First-principles data

DFT (PBEsol) run on Ir4Co8NiPt [C2] (remark: doubtful: it relaxed to a cell whose proportions differ from the given one's by over 8%) finished: magnetic moment per atom = 0.74 μB per atom
hybrid DFT (HSE06) run on NaRuBi2O6 [P21/c], (001) surface, 8.0 Å film (remark: not the ground state) finished: maximum atom-resolved spin moment = 1.582 μ_B
MS-B86bl run on Hf2Fe3Sn [P63/mmc], (10-10) surface, 8.8 Å film finished: average DOS within approximately ±0.2 eV of the Fermi level = 0.700 states/eV per atom, near-EF spin polarization = -16.05 %, maximum atom-resolved spin moment = 2.595 μ_B
DFT (r2SCAN) run on PbGeI4 [C2/m], sheet, 3 layers finished: calculated electronic band gap = 2.46 eV
HISS run on Pb2HgS2I2 (010) surface [C2/m], 8.9 Å film finished: calculated lowest direct bandgap = 3.463 eV
r2SCAN+SOC run on Mg2Pd5Al [Pbam], point defect Pb_Mg, 1 in 8 (remark: doubtful: it includes the strain energy of another functional's geometry) finished: ΔE_sub = 1.54 eV
DFT (PBEsol) run on NbRu2Al [Fm-3m], W substituting for Nb, 1 in 8 finished: average DOS within approximately ±0.4 eV of the Fermi level = 0.218 states/eV per atom
DFT (r2SCAN) run on HgZn7S8 [Cm], neutral point defect Hg_Zn (site 1 of 7), 32-atom cell finished: mean outward NN displacement Δr around the defect = 0.158 Å, max. displacement of host atoms = 0.201 Å
DFT (r2SCAN) run on Bi2Pd (110) surface [Fm-3m], 9.5 Å film (remark: doubtful) finished: average DOS within approximately ±0.2 eV of the Fermi level = 0.522 states/eV per atom
HSE12 run on VTa2NbC4 [R-3m] finished: calculated electronic band gap = 0.00 eV
DFT (r2SCAN) run on MgTi2Pt2 (100) surface [P4/mbm], 3.8 Å film finished: surface energy γ = 2.01 J/m2
hybrid DFT (HSE06) run on RhAlCl6, point defect Ni_Rh in a sheet, 1 in 4 finished: E_vac − E_CBM = 7.71 eV
AM05 run on RhAu2Zn3 [P4/mmm], neutral Zn vacancy (14-fold site), 24-atom cell finished: average DOS within approximately ±0.4 eV of the Fermi level = 0.301 states/eV per atom
DFT (r2SCAN) run on La2PdCu3Al4 [P-4m2], neutral La-on-Pd antisite, 40-atom cell finished: average DOS within approximately ±0.4 eV of the Fermi level = 0.555 states/eV per atom
r2SCAN+SOC run on In2Ga3Al3P8 [Pm] finished: calculated maximum gap around the Fermi energy = 1.728 eV, calculated highest occupied to lowest unoccupied eigenvalue gap = 1.728 eV
DFT (PBEsol) run on tetragonal PdS, point defect Sb_S, 1 in 16 finished: calculated highest occupied to lowest unoccupied eigenvalue gap = 0.000 eV
r2SCAN+SOC run on Ti4InSnC2 [P-6m2] finished: average DOS within approximately ±0.4 eV of the Fermi level = 0.404 states/eV per atom
DFT (PBEsol) run on La2C2O [C2/c] finished: heat of formation = -1.21 eV atom⁻¹
HSE06+BSE run on ZnHfN2 [Fdd2] finished: R(589 nm) = 20.07 %, n at 589 nm = 2.623
hybrid DFT (HSE06) run on AlGa4N3As2 [P1] finished: heat of formation = -0.39 eV atom⁻¹
DFT (r2SCAN) run on MgCoGa2 (010) surface [P21/c], 10.7 Å film finished: average DOS within approximately ±0.2 eV of the Fermi level = 0.485 states/eV per atom
DFT (PBEsol) run on Pb3O4 [Pbam], Ta substituting for Pb (site 1 of 2), 1 in 12 finished: ΔE_sub = -6.40 eV
SOGGA11 run on Ag3In4Sn [P3m1], neutral In-on-Sn antisite, 32-atom cell, from the pure elements (remark: doubtful: it includes the strain energy of another functional's geometry) finished: formation enthalpy = 0.03 eV
N12 run on Au6AgSn8 [R-3], (0001) surface, 12.5 Å film (remark: doubtful: it includes the strain energy of another functional's geometry) finished: surface energy γ = 0.19 J/m2
HSEsol run on In5Al [Fmmm], Ge substituting for Al, 1 in 4 finished: average DOS within approximately ±0.4 eV of the Fermi level = 0.382 states/eV per atom
optB88-vdW run on ZrTi2N4 [Cmcm] finished: average DOS within approximately ±0.4 eV of the Fermi level = 0.097 states/eV per atom
rVV10 run on SnGe11 [R3], neutral Ge-on-Sn antisite, 48-atom cell finished: average DOS within approximately ±0.4 eV of the Fermi level = 0.079 states/eV per atom
DFT (r2SCAN) run on NbRu3Si2 [P4/mmm], point defect W_Nb, 1 in 4 finished: average DOS within approximately ±0.4 eV of the Fermi level = 0.491 states/eV per atom
HSEsol run on Ba5La3S8 [R-3m], point defect Cl_S (next to 4 Ba and 2 La), 1 in 16 finished: average DOS within approximately ±0.4 eV of the Fermi level = 0.304 states/eV per atom
DFT (r2SCAN) run on CeSeH [P63/mmc] finished: maximum atom-resolved spin moment = 0.962 μ_B
hybrid DFT (HSE06) run on MgCdSSe (110) surface [Pmn21], 10.8 Å film finished: ionization potential = 6.62 eV
DFT (r2SCAN) run on HfTi3Al2 [P-3m1] finished: average DOS within approximately ±0.4 eV of the Fermi level = 0.923 states/eV per atom